DFT results

We ran r2SCAN+rVV10 on Li2ZrCl6 in R-3, rhombohedral and found that its layer thickness between outermost nuclei is 2.79 Å, its layer strain when freed is 0.0 %, its layer spacing in the crystal is 5.83 Å and its shortest contact between layers is 3.67 Å.

We ran HSE06 hybrid DFT on S on the O site in C-type Dy2O3 (remark: further charges may be stable; 4f levels left out) and found that its transition level above valence band (+4/+2) is 1.05 eV, its transition level below conduction band (+4/+2) is 4.44 eV, its transition level above valence band (+2/0) is 1.73 eV, its transition level below conduction band (+2/0) is 3.76 eV, its transition level above valence band (0/-1) is 5.20 eV and its transition level below conduction band (0/-1) is 0.28 eV.

We ran r2SCAN+rVV10 on a self-trapped electron in Se2S in C2 and found that its trapping energy is 0.06 eV, its level below conduction band is 0.71 eV and its distortion energy is 0.65 eV.

When Pb on the Zr site in baddeleyite (ZrO2) is calculated with DD-RSH-CAM, the transition level above valence band (0/-2) is 3.67 eV and the transition level below conduction band (0/-2) is 2.60 eV.